First-principles data

r²SCAN gives orthorhombic La2GeB2O8 (space group Pbcn, no. 60) a B0 of 133 GPa.
r²SCAN gives tetragonal La9InSn2 (space group P4/mmm, no. 123) a B0 of 39 GPa.
r²SCAN gives tetragonal Ta2Mo (space group P4/mmm, no. 123) a B0 of 224 GPa.
r²SCAN predicts that orthorhombic Cu3Al (space group Pmmm, no. 47) has a B0 of 149 GPa.